Computed values

1. tetragonal CuHf4Ir3 [I4/mmm, No. 139], Mn at the Ir position (Mn_Ir) (8-fold site), 1 in 12: DFT-r2SCAN average DOS within approximately ±0.4 eV of the Fermi level 0.520 states/eV per atom
2. Ca2Mg3Zn [R-3m], Sn substituting for Zn, 1 in 4: DFT-r2SCAN average DOS within approximately ±0.4 eV of the Fermi level 0.566 states/eV per atom
3. orthorhombic Ni3Sr2(110) slab [Cmce, No. 64], 6.7 Å film: r²SCAN+rVV10 average DOS within approximately ±0.4 eV of the Fermi level 1.027 states/eV per atom
4. tetragonal Pt2RhY [P4/mmm, No. 123], neutral antisite Y on the Pt sublattice (Y_Pt), 32-atom cell: r²SCAN-L average DOS within approximately ±0.4 eV of the Fermi level 0.740 states/eV per atom